Simulation summary

CaMnReO8 (No. 8); HSE06+D3(BJ); computed band gap: 3.44 eV